formula, symmetry, case, functional, remark, electron work function [eV]
WTi3Mo2C6(100) surface, C2/m, 9.2-Å-thick slab, vdW-DF3-opt2, -, 4.29
La3Au2Si4, C2/m, "(010) surface, 4.2 Å film", DFT (PBEsol), -, 3.66
AsSeCl, -, "neutral As-on-Se antisite in a sheet, 36-atom cell", DFT (r2SCAN), doubtful, 5.65
RhAg8(100) surface, I4/mmm, 8.5-Å-thick slab, vdW-DF2, doubtful, 4.65
Rb2MnI6, Fm-3m, "(111) surface, 12.8 Å film", DFT (PBEsol), doubtful, 5.32
BaAg4As2, P42/mnm, "(001) surface, 6.4 Å film", HISS, -, 4.19
ScRu4Sn6(001) surface, I-42m, 4.9-Å-thick slab, r2SCAN+D3(BJ), -, 4.55
IrRh2(001) surface, I41/amd, 17.1-Å-thick slab, optB88-vdW, -, 5.27
MnCo4Al5, P4/mmm, "(110) surface, 8.0 Å film", optPBE-vdW, -, 4.94
Au8Ga3Sn2(100) surface, C2/m, 6.7-Å-thick slab, hybrid DFT (HSE06), -, 4.50
Rh3Cu7(100) surface, C2/m, 12.9-Å-thick slab, DFT (PBEsol), -, 4.48
HfTiSi, P4/nmm, "(100) surface, 11.2 Å film", DFT (PBEsol), -, 3.94
La4Cu2O(100) surface, I4/mmm, 7.4-Å-thick slab, r2SCAN+rVV10, -, 2.73
Pd5Zn2Al(100) surface, I4/mmm, 8.0-Å-thick slab, DFT (PBEsol), doubtful, 4.73
LaCrAs2, R-3m, "(11-20) surface, 8.0 Å film", DFT (r2SCAN), -, 3.70
Ag2Cu7(110) surface, I4/mmm, 7.7-Å-thick slab, SOGGA, -, 4.54